Simulation summary

crystal	symmetry	system	theory	remark	result	measured
Fe2CoAlC	P4/mmm	at 3 GPa	DFT (r2SCAN)	doubtful	volume 10.6 Å³ per atom	-
CaAuBi	P4/nmm	-	WC	-	density of states within about 0.2 eV of the Fermi level 0.258 states/eV per atom	-
Au4AgGa	Cmmm	on the lattice of Au4CuGa	HSE12	doubtful: it relaxed to a cell whose proportions differ from the given one's by over 8%	density of states within about 0.2 eV of the Fermi level 0.217 states/eV per atom	-
Li₂CP₂	I4/mmm	-	DFT-PBEsol	doubtful	static permittivity 14.1	-
Sr₂LuAsO₆	C2/m	cell parameters taken from Sr₂LuSbO₆	DFT (r2SCAN)	-	mean distance to the nearest neighbour 2.087 Å; mean distance from the As site to its 6 nearest neighbours 1.886 Å	-
HfZr₂S₃Se₃	R3	-1.5% uniaxial strain parallel to [112̄0]	PET-MAD-S 1.6+D3(BJ) (machine-learned potential)	-	volume 23.7 Å³ per atom	-
zinc-blende CdSe	F-43m	-	rev-vdW-DF2	without LO-TO splitting	top optical phonon 161 cm⁻¹	zone-centre TO phonon 169 cm⁻¹ (zincblende, 300 K)
Ag2BiScSe4	Amm2	-	DFT-PBEsol	-	onset of strong absorption (10 per μm) 1.575 eV; reflectance at 589 nm 39.58 %; refractive index at 589 nm 4.044; extinction coefficient at 589 nm 1.154; refractive index at 193 nm 1.476; extinction coefficient at 193 nm 1.544	-
GdPdGa	P6̄2m	-	PBEsol+SOC	-	net moment 2.36 μB per atom	-
LaCrC2	Amm2	-	PBEsol+DMFT	-	largest lasting moment of a d shell in the paramagnet 1.041 μB; largest instantaneous moment of a d shell 2.219 μB; mass enhancement of the quasiparticles 1.995	-
CdSc₂HfO₆	P6̄m2	-	DFT (r2SCAN)	-	density of states within about 0.2 eV of the Fermi level 0.101 states/eV per atom	-
Ta2Co7	C2/m	-	PBEsol+DMFT	-	largest lasting moment of a d shell in the paramagnet 0.533 μB; largest instantaneous moment of a d shell 1.529 μB; mass enhancement of the quasiparticles 1.810	-